First-principles data

PdBi (space group P21/c) (r2SCAN structure, axes a < c < b) was studied in HSE06, where its mean Fermi velocity equals 8.15 ×10⁵ m/s.
Within r2SCAN, the Lu-Ir compound Lu5Ir3 (space group P63/mcm, #193) (relaxed using the r2SCAN functional) is found to have a mean Fermi velocity of 3.84 ×10⁵ m/s.
B11 ZrAg (space group P4/nmm) (r2SCAN structure) was studied in PBEsol, where its mean Fermi velocity equals 5.32 ×10⁵ m/s.
the Ca-Au-Sn compound CaAuSn (space group Imm2, #44) (r2SCAN-relaxed structure, a < b < c) was studied in PBEsol, where its mean Fermi velocity equals 6.32 ×10⁵ m/s.
titanium indium nitride (Ti2InN) (space group P63/mmc, #194) (relaxed using the r2SCAN functional) was studied in PBEsol, where its mean Fermi velocity equals 3.69 ×10⁵ m/s.
Within r2SCAN with spin–orbit coupling, the Ba-Bi compound Ba4Bi3 (space group I-43d, #220) (relaxed using the r2SCAN functional) (remark: without dispersion, so weakly bound layers or chains may lie too far apart) is found to have a mean Fermi velocity of 2.47 ×10⁵ m/s.
Sr3Al2Sn2 (space group Immm) (r2SCAN structure, axes a < b < c) was studied in LAK, where its mean Fermi velocity equals 4.94 ×10⁵ m/s.
barium germanide (BaGe) (space group Cmcm, #63) (at the r2SCAN equilibrium geometry, lattice constants ordered c < a < b) was studied in r2SCAN, where its mean Fermi velocity equals 4.94 ×10⁵ m/s.
the Lu-Pt-In compound LuPtIn (space group P-62m, #189) (relaxed using the r2SCAN functional) was studied in LAK, where its mean Fermi velocity equals 5.38 ×10⁵ m/s.
Within r2SCAN with spin–orbit coupling, HfReSi (space group P-62m) (r2SCAN structure) is found to have a mean Fermi velocity of 3.77 ×10⁵ m/s.
the Sc-Ni-Sn compound Sc2Ni2Sn (space group P4/mbm, #127) (relaxed using the r2SCAN functional) was studied in PBEsol, where its mean Fermi velocity equals 4.46 ×10⁵ m/s.
Within LAK, Mg3Sn (space group P63/mmc) (r2SCAN structure) is found to have a mean Fermi velocity of 9.41 ×10⁵ m/s.